Calculated properties

| compound | space group | system | functional | remark | surface energy [J/m²] |
|---|---|---|---|---|---|
| RhAl3S6 | R-3 | (11-20) face, film 9.0 angstroms in thickness | rev-vdW-DF2 | doubtful: it includes the strain energy of another functional's geometry | 0.86 |
| NaFeGe2O6 | C2/c | (001) surface, 10.5 Å film | HISS | not the ground state; doubtful: it includes the strain energy of another functional's geometry | 1.28 |
| Ir2NiO6 | P42/mnm | (001) face, film 13.9 angstroms in thickness | HISS | doubtful: it includes the strain energy of another functional's geometry | 1.53 |
| Ca2LaRh | Cmcm | (110) face, film 7.5 angstroms in thickness | r2SCAN meta-GGA | - | 0.80 |
| RuIr2NiAl4 | P4mm | (110) face, film 10.5 angstroms in thickness | optB86b-vdW | doubtful: it includes the strain energy of another functional's geometry | 2.27 |
| BaAgBiS3 | P21/m | (100) face, film 8.2 angstroms in thickness | optB88-vdW | doubtful: it includes the strain energy of another functional's geometry | 0.62 |
| tetragonal YNbO4 | I41/a | (001) surface, 13.6 Å film | DFT (PBEsol) | - | 0.92 |
| ZnO2 | Pa-3 | (110) surface, 8.6 Å film | r2SCAN meta-GGA | - | 1.48 |
| Sc2Pt4AlSi | Amm2 | (010) face, film 8.8 angstroms in thickness | PET-OMat-S (machine-learned potential) | - | 1.66 |
| Sc2MoSi2 | P4/mbm | (100) face, film 13.3 angstroms in thickness | HSE06 hybrid DFT | doubtful: it includes the strain energy of another functional's geometry | 2.42 |
| L12 AgCu3 | Pm-3m | (111) face, film 4.3 angstroms in thickness | DFT (PBEsol) | - | 1.37 |
| TiV5 | C2/m | (110) face, film 7.3 angstroms in thickness | HSEsol | doubtful: it includes the strain energy of another functional's geometry | 2.58 |
| barium zincate (BaZnO2) | Pna21 | (100) face, film 9.5 angstroms in thickness | HSE06 hybrid DFT | - | 0.47 |
| MgVO3 | Cmcm | (010) face, film 15.2 angstroms in thickness | r2SCAN+rVV10 | - | 0.98 |
| Pb2CdSeTe2 | P3m1 | (11-20) face, film 8.7 angstroms in thickness | HSE06 hybrid DFT | - | 0.14 |
| PdAuCuSn2 | P3m1 | (11-20) surface, 4.4 Å film | AM05 | doubtful: it includes the strain energy of another functional's geometry | 0.88 |